Ba3Bi2 (space group R-3) by PET-OMat-S (machine-learned potential) → bulk modulus 22 GPa
SrCaO2 (space group P4/mmm) by PBEsol → volume 15.4 Å³/atom